LAK gives MoIrSi [Pnma] a density of states within about 0.4 eV of the Fermi level of 0.666 states/eV per atom.
DFT (PBEsol) predicts that Y₃Sc₂SiTe₅ [C2/m] (+1.6% equibiaxial strain in (010), other strain components zero) has a density of states within about 0.4 eV of the Fermi level of 0.308 states/eV per atom, an energy relative to the unstrained cell of 6.241 meV/atom and a mean in-plane stress, positive in tension of 2.092 GPa.
AM05 predicts that ZrMoSn₂S₈ [C2/m] has a density of states within about 0.4 eV of the Fermi level of 0.460 states/eV per atom.
DFT (PBEsol) gives Ti₅Mo₃C₂N₂ [C2] a density of states within about 0.4 eV of the Fermi level of 0.648 states/eV per atom.